DFT results

bare ruthenium(0001), reaction [C4H7O]* + Ru(dmbd)(CO)3 → [C4H7O]Ru(dmbd)(CO)2* + CO (Ru(dmbd)(CO)3 = tricarbonyl(2,3-dimethylbutadiene)ruthenium) at a full inhibitor layer of butanal (bound by butanal → C4H7O* + ½ H2; 3.8 per nm²), less one molecule per cell,, cell footprint 1.57 nm², gas pressure set to 10 Pa | transition-state theory on optB88-vdW//r2SCAN+rVV10 (remark: not checked against measurements; a spectator ligand has slipped on or left its metal; with estimated vibrations) | log10 of the net turnover frequency in s⁻¹ at 150 °C, neglecting competing reactions -4.3 | log10 of the net turnover frequency in s⁻¹ at 250 °C, neglecting competing reactions -4.0 | log10 of the net turnover frequency in s⁻¹ at 350 °C, neglecting competing reactions -3.8
fluorosilicate glass (SiOF) with 7% F (modelled as Si36F8O68), one HF molecule, at one cell's bottleneck, centred 2.65 Å from the nearest atom of the undisturbed glass, closest contact H to O 2.19 Å | PBE0-D3(BJ) on r2SCAN+rVV10 geometries (remark: not checked against measurements; the glass is a bond-switching model; the gas only turns or shifts at the saddle) | percolation barrier for permeation through the glass, measured from the free gas -0.10 eV | activation energy for diffusion, from the most stable site to the top of the easiest path through the glass 0.26 eV